Crystal  Space group  System  Functional  Remark  Result
N2H4 adsorbed on Ir(111) precovered with 7.8 Cl per nm²  -  1.03 nm² cell  rev-vdW-DF2  the layer rearranges into a higher form than its reference, and a lower one may exist; the search may have missed a lower arrangement of the layer  net Bader charge on the adsorbate 0.40 e; work function change on adsorption -0.59 eV; highest harmonic wavenumber of the adsorbate 3271 cm-1
gas-phase reaction Ca(OMe)2 → Ca(OMe) + OMe  -  -  a collision-limit estimate on ωB97M(2)//PBE0-D3(BJ)  not checked against measurements  log10 of an upper bound on the high-pressure rate constant in s⁻¹ (200 °C) -25.8; log10 of an upper bound on the high-pressure rate constant in s⁻¹ (300 °C) -18.3; log10 of an upper bound on the high-pressure rate constant in s⁻¹ (400 °C) -13.0
V_O + 2 N (replacing 2 O beside the vacancy) near the a-InGaZnO4/a-SiO2 interface (model no. 2)  -  in the amorphous InGaZnO4, 1.3 Å away from interface 2  DFT-HSE06  one site in one model; the defect moves or rebonds away from this site  net spin moment (charge state +6) 0.00 μB
GaAl7N8  Cm, no. 8  Pd_Al defect, ordered-alloy cell, site 2a, N coordination number 4, mean interatomic distance to these N atoms 1.90 Å  G0W0@r2SCAN + r2SCAN relaxation energies  less sure for a partly filled d or f shell; an unsure finite-size correction; the host's gap may be too narrow; not converged with the cell's size; not checked against measurements  transition level above valence band (-2/-3) 4.73 eV
amorphous In-Ga-Zn oxide (In:Ga:Zn = 2:3:1)  -  O atom (bonded to 4 In; 2.75 Å from the defect) at an O vacancy holding one H (charge +1; as H on metal; the missing O was bonded to 1 In and 2 Ga; nearest metals Ga at 1.6 Å, In at 2.5 Å, Ga at 2.8 Å, Ga at 2.8 Å and In at 3.2 Å)  DFT-r2SCAN  such values missed their lab check; a learned potential made the glass; includes a lasting rearrangement of the glass  quadrupole coupling C_Q of ¹⁷O 1.37 MHz; field-gradient asymmetry η 0.73
clean Rh(111) surface  -  band of the bend of CH bonded to two C and Ru (mixed with the C-C stretch of CH bonded to two C and Ru; the highest in wavenumber of 6 such; 2 modes per cell) at the reacting site after the step RuCp2 → Ru(C5H5)* + C5H5*, supercell cross-section 1.0 nm²  DFT-PBEsol  not checked against measurements; the product may have lower forms  infrared intensity (per cell, field normal to the surface) 0.0 km/mol
(Ca, W)-codoped t-HfO2 (P42/nmc) with dopants on 3.12% and 3.12% of cation sites, respectively  -  σ = 0, single SQS configuration, Hf30CaWO64  DFT-PBEsol  not checked against measurements  shortest edge of the pseudocubic cell 5.059 Å; middle edge of the pseudocubic cell 5.063 Å; longest edge of the pseudocubic cell 5.169 Å
Ni3Si  Pm-3m, no. 221  platinum diffusing by the vacancy mechanism, substitutional on the Ni site, paired with a Ni vacancy, chemical potentials limited by the elemental phases or spontaneous vacancy formation, competing compounds neglected  optB86b-vdW on r2SCAN geometries  the same calculation in r2SCAN missed its lab check; an upper bound; diffusion in real samples may be far faster  activation energy of diffusion with equilibrium vacancies (Ni-rich) 2.50 eV; activation energy of diffusion with equilibrium vacancies (Si-rich) 1.90 eV